Calculated properties

Task: estimate the DFT-r2SCAN result for a neutral Zr antisite on the Sn site in Sn2MnZr6 (space group P-62m) (27-atom simulation cell).
Answer: mean radial shift ⟨Δr⟩ of the defect's first neighbours (negative if inward) 0.004 Å and maximum host-atom displacement Δr_max 0.153 Å